Simulation summary

| formula | system | theory | remark | minimum hydrogen ion kinetic energy to reach the recoil threshold for any stable defect [eV] | minimum helium ion kinetic energy to reach the recoil threshold for any stable defect [eV] | minimum boron ion kinetic energy to reach the recoil threshold for any stable defect [eV] | minimum fluorine ion kinetic energy to reach the recoil threshold for any stable defect [eV] | minimum argon ion kinetic energy to reach the recoil threshold for any stable defect [eV] | minimum arsenic ion kinetic energy to reach the recoil threshold for any stable defect [eV] |
|---|---|---|---|---|---|---|---|---|---|
| ordered In0.5Ga0.5As | recoiling As atom, CuAu-ordered ZB, first shell 2 Ga and 2 In, 144 atoms per supercell, 0 K, recoil direction [1 -0.47 -0.69], 56° off the closest bond, b = 1.2 Å from the In atom 4.8 Å downstream | r²SCAN molecular dynamics | not checked against measurements; from the kinematics of one head-on collision with a free atom | 239 | 64.9 | 28.4 | 19.4 | 13.8 | 12.5 |